Computed values

[r2SCAN, from the Fermi surface] Ni3 P1 (R3): average plasma frequency ωp = 2.45 eV
[r²SCAN] Ag1 Au1 F4 (C2/m): pressure coefficient of the mean refractive index = 47.91 10⁻³ per GPa, highest photoelastic stress coefficient = 156.08 per TPa, maximum M2 (longitudinal acoustic mode) = 475.72 10⁻¹⁵ s³/kg, maximum n⁷p²/(ρv) for Brillouin scattering = 6503.4 10⁻⁹ m² s/kg
[r2SCAN+rVV10] Ca2 Ge3 La3 (P6_3/mcm): largest intraband plasma frequency = 1.38 eV, ratio of the largest to the intermediate principal plasma frequency = 1.2
[r2SCAN+D4] Ge4 Se3 Te1 (P3m1): closest approach in energy of the top valence band to the next lower band around the VBM = 0.37 eV, smallest principal effective mass of holes = 0.52 mₑ, effective hole mass mh* along the direction of largest mass = 0.93 mₑ, vertical energy spacing from the valence band edge to the next band below = 0.90 eV, average in-plane mh* = 0.52 mₑ
[r2SCAN+rVV10] La1 O1 S2 Zr1 (Pnma): E_f = -2.7 eV per atom
[r²SCAN] epsilon-TiH2 (I4/mmm): minimum over directions of the r2SCAN phonon-limited resistivity ρ at 300 K = 21.78 uOhm cm, ratio of the largest to the smallest principal resistivity calculated with r2SCAN = 1.09, ρph(77 K) from Ziman's formula with r2SCAN = 3.21 uOhm cm, r2SCAN phonon-limited TCR at 300 K = 0.391 % per K, Drude momentum relaxation time at T = 300 K calculated with r²SCAN = 20.0 fs, unscreened plasma frequency ωp from the r²SCAN functional = 3.26 eV
[r2SCAN+rVV10] O2 P1 Rb3 S2 (Pnma): E_f = -1.8 eV per atom
[r²SCAN] η-Ti3N2 (R-3m): ρ(300 K) = 42 uOhm cm
[r²SCAN] Pb1 Te2 (P3m1): mass per unit volume = 7.38 g cm⁻³, energy above the convex hull of competing phases = 63 meV per atom, cohesive energy = 2.73 eV per atom
[PBEsol, quasi-harmonic to first order] Y2Th2SbAs3 (R-3m): αL (directional mean, 300 K, PBEsol) = 8.5 ×10⁻⁶ K⁻¹, average αL (PBEsol, 300–1000 K) = 8.8 ×10⁻⁶ K⁻¹, PBEsol Grüneisen parameter γ at 300 K = 1.46
[r²SCAN] Ca1 P2 Sc2 (I4/mmm): E_f = -1.3 eV per atom
[r²SCAN] Ba1 Cl2 (P4/nmm): computed bandgap energy = 4.9 eV
[r2SCAN+rVV10, averaged at 300 K] laurionite-type Pb(OH)I: mean hole effective mass mh* = 1.36 mₑ
[r²SCAN] Pb8 Pd5 (Pm-3m): mean atomic volume = 24 A^3/atom
[r2SCAN+rVV10] ZnPt(CN)4 (P42/mcm): mass per unit volume = 3.20 g cm⁻³, energy above the convex hull of competing phases = 269 meV per atom, cohesive energy = 5.66 eV per atom
[r²SCAN] O6 Sn1 Sr2 Ti1 (P2_1/c): E_f = -3.0 eV per atom